First-principles data

α-cristobalite SiO2(101) with 4.9 single silanols per nm², band of the Ta-O stretch of OH bonded to Ta (the lower in wavenumber of 2 such; one mode per cell) at the reacting site before the step Ta-O-H* + HfCl4 → Ta-O-HfCl3* + HCl (earlier: TaCl5 binds at O-H and loses Cl as HCl, then H2O replaces the grafted group's Cl with OH, releasing HCl (four times)), 1.6 nm² cell by DFT (PBEsol) => d_avg of the bonds involved in the stretching mode 2.002 Å